DFT results

| crystal | space group | functional | rigidity modulus [GPa] | elastic modulus (E) [GPa] |
|---|---|---|---|---|
| BeInAlSiP4 | No. 82 | r2SCAN meta-GGA | 55 | 137 |